VNbLi₈K₂O₁₀ in P1 by PBE (remark: doubtful) → CBM effective mass 9.23 mₑ